DFT results

compound & system & theory & remark & core-level Ir 4f7/2 binding energy (from the Fermi level, calibrated to one measured line) [eV] & core-level Ir 4f7/2 binding-energy shift (relative to the substrate's own line) [eV] & initial-state part of the Ir 4f7/2 shift (relative to the substrate's own line) [eV] & final-state (screening) part of the Ir 4f7/2 shift (relative to the substrate's own line) [eV] \\
\hline
Ir(111)-(2×2)-O (θ = 1/4, fcc sites) & surface Ir atom (bonded to O and 9 Ir, and to C of the adsorbate; 1.0 Å below the adsorbate-free surface's top heavy atom) beside the adsorbed product of the step Pt(MeCp)Me3 → C9H15Pt* + H* (Pt(MeCp)Me3 dissociates at a C-H bond of the ring's methyl), θ = 0.98 nm⁻² & r²SCAN ΔSCF on r²SCAN+rVV10 geometries & its lab check passed, but had no case like this; the product may have lower forms & 60.87 & 0.06 & -0.13 & 0.19 \\